According to DFT-PBE, TaTiW (Imma, No. 74) (-1.2% uniaxial strain parallel to [001]) has a DOS near EF (about ±0.2 eV) of 0.931 states/eV per atom.
At the AM05 level, bismuth antimonide (F4̄3m, No. 216) shows a DOS near EF (about ±0.2 eV) of 0.463 states/eV per atom and an energy per atom referenced to the R3m structure of 296.2 meV per atom.
At the TPSS level, Pb₂Te₃Zn (I4/mmm, No. 139) (at p = 2 GPa) (remark: doubtful) shows a DOS near EF (about ±0.2 eV) of 0.075 states/eV per atom.
At the revPBE level, AlNiRu₂ (Fm3̄m, No. 225) shows a DOS near EF (about ±0.2 eV) of 1.127 states/eV per atom and a ⟨vF⟩ of 2.730 10⁵ m/s.